An O atom (neighbours Zn at 1.91 Å (which has 4 O), In at 2.11 Å (5 O), In at 2.15 Å (3 O); 3.48 Å from the defect) at an O vacancy holding one H (charge -1; as H on metal; the missing O was bonded to 2 In and 1 Ga; nearest metals Zn at 1.7 Å, In at 2.0 Å, In at 2.5 Å, Zn at 3.0 Å and Ga at 3.5 Å) in amorphous InGaZnO4 quenched at 270 K/ps was studied in HSE06 on r²SCAN geometries (remark: such values missed their lab check; a learned potential made the glass; it may ionize in a larger cell; metals trap two of the electrons, and in HSE06 such forms are almost never as stable as charge +1), where its quadrupole coupling C_Q of ¹⁷O equals 5.39 MHz and its field-gradient asymmetry η equals 0.44.